Simulation summary

NaNbO3 [R3c], (11-20) surface, 5.5 Å film | PBE | theoretical energy band gap 3.35 eV [experiment: bulk NaNbO3 (Pbcm): band gap = 3.48 eV]
Hf2ZrS6 [P-31m] | HSE06@PBE | theoretical energy band gap 1.71 eV